NiGeO2 [P1] by r²SCAN+U and HSE06 (remark: signs depend on the cell's orientation) => piezo coefficient d31 -6.7 pC/N, piezo coefficient d32 -12.1 pC/N, piezo coefficient d33 -38.6 pC/N, piezo coefficient d34 20.5 pC/N, piezo coefficient d35 -68.0 pC/N, piezo coefficient d36 31.0 pC/N
LaGa3(BO3)4 [R32] by r²SCAN (remark: signs depend on the cell's orientation) => piezo coefficient d11 9.5 pC/N, piezo coefficient d14 -11.2 pC/N
Hf3SnO8 [P2] by r²SCAN (remark: signs depend on the cell's orientation) => piezo coefficient d34 -3.8 pC/N, piezo coefficient d36 0.9 pC/N
AsS2 [C2] by r²SCAN+rVV10 and r²SCAN (remark: signs depend on the cell's orientation) => piezo coefficient d34 -20.2 pC/N, piezo coefficient d36 -3.5 pC/N
Ga2TeSe2 [Cc] by r²SCAN+rVV10 and r²SCAN (remark: signs depend on the cell's orientation) => piezo coefficient d31 0.6 pC/N, piezo coefficient d32 -5.2 pC/N, piezo coefficient d33 4.2 pC/N, piezo coefficient d35 -0.9 pC/N
SrCoOSe [P63mc] by r²SCAN and HSE06 (remark: signs depend on the cell's orientation) => piezo coefficient d15 5.7 pC/N, piezo coefficient d31 1.3 pC/N, piezo coefficient d33 0.0 pC/N
BiTiRuO6 [P312] by r²SCAN and HSE06 (remark: signs depend on the cell's orientation) => piezo coefficient d14 -11.6 pC/N, piezo coefficient d22 6.7 pC/N
Cu2AsPO7 [Cm] by r²SCAN and HSE06 (remark: signs depend on the cell's orientation) => piezo coefficient d31 6.7 pC/N, piezo coefficient d32 1.9 pC/N, piezo coefficient d33 -3.7 pC/N, piezo coefficient d35 -0.7 pC/N
Sr2(NO3)(OH)3 [P-62m] by r²SCAN (remark: signs depend on the cell's orientation) => piezo coefficient d11 -5.4 pC/N
ordered SnSe0.25S0.75 [Pm] by r²SCAN+rVV10 and r²SCAN (remark: signs depend on the cell's orientation) => piezo coefficient d11 8.6 pC/N, piezo coefficient d12 -1.8 pC/N, piezo coefficient d13 -4.7 pC/N, piezo coefficient d15 -1.7 pC/N, piezo coefficient d24 0.9 pC/N, piezo coefficient d26 4.1 pC/N
defect chalcopyrite CdAl2Te4 by r²SCAN+rVV10 and r²SCAN (remark: signs depend on the cell's orientation) => piezo coefficient d14 4.9 pC/N, piezo coefficient d15 -0.6 pC/N, piezo coefficient d31 -0.3 pC/N, piezo coefficient d36 5.3 pC/N
NiMnCr2O6 [R3] by r²SCAN+U and HSE06 (remark: signs depend on the cell's orientation) => piezo coefficient d11 1.0 pC/N, piezo coefficient d14 0.8 pC/N, piezo coefficient d15 1.3 pC/N, piezo coefficient d22 0.3 pC/N, piezo coefficient d31 0.0 pC/N, piezo coefficient d33 0.2 pC/N
ZnS [P63mc] by r²SCAN (remark: signs depend on the cell's orientation) => piezo coefficient d15 -2.5 pC/N, piezo coefficient d31 -0.8 pC/N, piezo coefficient d33 1.6 pC/N
half-Heusler HfPdSn [F-43m] by r²SCAN (remark: signs depend on the cell's orientation) => piezo coefficient d14 1.7 pC/N
SrGeS2 [Pm] by r²SCAN (remark: signs depend on the cell's orientation) => piezo coefficient d11 7.2 pC/N, piezo coefficient d12 -8.0 pC/N, piezo coefficient d13 0.1 pC/N, piezo coefficient d15 -6.2 pC/N, piezo coefficient d24 -9.4 pC/N, piezo coefficient d26 -6.1 pC/N
barium tritelluride [P-421m] by r²SCAN+rVV10 and r²SCAN (remark: signs depend on the cell's orientation) => piezo coefficient d14 -0.8 pC/N, piezo coefficient d36 2.9 pC/N
Ag2CdGeS4 [Pna21] by r²SCAN (remark: signs depend on the cell's orientation) => piezo coefficient d15 15.7 pC/N, piezo coefficient d24 13.8 pC/N, piezo coefficient d31 6.0 pC/N, piezo coefficient d32 4.3 pC/N, piezo coefficient d33 -9.1 pC/N
FeGe4P4 [P1] by r²SCAN (remark: signs depend on the cell's orientation) => piezo coefficient d11 1.6 pC/N, piezo coefficient d12 0.1 pC/N, piezo coefficient d13 -0.7 pC/N, piezo coefficient d14 0.5 pC/N, piezo coefficient d15 0.3 pC/N, piezo coefficient d16 -0.4 pC/N
ZnSc2VO6 [P1] by r²SCAN+U and HSE06 (remark: signs depend on the cell's orientation) => piezo coefficient d31 0.5 pC/N, piezo coefficient d32 -5.3 pC/N, piezo coefficient d33 -11.6 pC/N, piezo coefficient d34 9.3 pC/N, piezo coefficient d35 -10.2 pC/N, piezo coefficient d36 -2.6 pC/N
ScIn2AlO6 [R3] by r²SCAN (remark: signs depend on the cell's orientation) => piezo coefficient d11 0.2 pC/N, piezo coefficient d14 -1.0 pC/N, piezo coefficient d15 -3.2 pC/N, piezo coefficient d22 -0.2 pC/N, piezo coefficient d31 0.7 pC/N, piezo coefficient d33 -6.4 pC/N
K4Au6S5 [P-62c] by r²SCAN+rVV10 and r²SCAN (remark: signs depend on the cell's orientation) => piezo coefficient d11 -4.5 pC/N
chalcopyrite magnesium silicon diphosphide [I-42d] by r²SCAN (remark: signs depend on the cell's orientation) => piezo coefficient d14 2.5 pC/N, piezo coefficient d36 7.2 pC/N
Gd5Y11O24 [P1] by r²SCAN and HSE06 (remark: signs depend on the cell's orientation) => piezo coefficient d11 0.0 pC/N, piezo coefficient d12 0.0 pC/N, piezo coefficient d13 0.0 pC/N, piezo coefficient d14 0.0 pC/N, piezo coefficient d15 0.0 pC/N, piezo coefficient d16 -0.1 pC/N
Rb2TeSe2 [Cmc21] by r²SCAN+rVV10 and r²SCAN (remark: signs depend on the cell's orientation) => piezo coefficient d15 33.0 pC/N, piezo coefficient d24 -2.1 pC/N, piezo coefficient d31 10.2 pC/N, piezo coefficient d32 -2.9 pC/N, piezo coefficient d33 14.4 pC/N